We ran r²SCAN and r²SCAN+rVV10 on TaCu3Te2Se2 (Cmm2, No. 35) (remark: signs depend on the cell's orientation) and found that its ions' part of the Pockels coefficient (r51) is 0.13 pm/V, its ions' part of the Pockels coefficient (r13) is 0.41 pm/V, its ions' part of the Pockels coefficient (r33) is -0.27 pm/V, its ions' part of the Pockels coefficient (r23) is -0.12 pm/V and its ions' part of the Pockels coefficient (r42) is -0.27 pm/V.